Computed values

SrMg2Cu2Sn2 (space group R-3m) / HSE06 (remark: doubtful: it includes the strain energy of another functional's geometry) / formation energy -0.36 eV/atom
Pd2Au4In5Sn3 (space group P1) / MS0 (remark: doubtful: it includes the strain energy of another functional's geometry) / formation energy -0.34 eV/atom